Calculated properties

We ran a mean-field microkinetic model on optB88-vdW//rev-vdW-DF2 (worse than guessing on published processes) on ABC-type thermal Ir ALD on Ir(111) (A: Ir(acac)(CO)2, B: O2, C: CH3OH) (doses: 10 Pa for 2 s then 100 Pa for 10 s then 100 Pa for 10 s, with 5 s purges, acac: acetylacetonate) (remark: this model missed its lab check; the model has no sink for the precursor's carbon, so any that stays limits growth; self-limited growth, with solid C favoured) and found that its net growth per cycle of iridium at a deposition temperature of 200 °C is 1.3 atoms/nm².